DFT results

Calculations on the formation of Ru(CH₂CHCH₂)₂(C₂H₅)I from Ru(CH₂CHCH₂)₂ and CH₃CH₂I by gas-phase oxidative addition with ωB97X-D3(BJ) (remark: the path may end in a higher isomer of the product) yield a Hirshfeld charge on the Ru in the product of 0.40 e.
Calculations on the gas-phase oxidative addition Ru(tmm)(CO)2 + H2S → RuH(tmm)(SH)(CO)2 (tmm: trimethylenemethane) with ωB97X-D3(BJ) (remark: a species has a lower, rearranged form; a species is a high-lying triplet, not what would really form) yield a Hirshfeld charge on the Ru in the product of 0.27 e.